Simulation summary

Formula	System	Theory	Remark	Quadrupole coupling C_Q of ¹¹⁵In [MHz]	Field-gradient asymmetry η
amorphous InGaZnO4	In atom (bonded to 6 O; 3.79 Å from the defect) at interstitial H (charge -1; as a hydroxyl; nearest metals Zn at 2.4 Å, Ga at 2.4 Å, Zn at 2.7 Å, In at 3.1 Å and In at 3.3 Å)	r2SCAN	such values missed their lab check, which had only other elements; a learned potential made the glass; metals trap two of the electrons, and in HSE06 such forms are almost never as stable as charge +1; includes a lasting rearrangement of the glass; the sign means little, as η is near 1	-144	0.98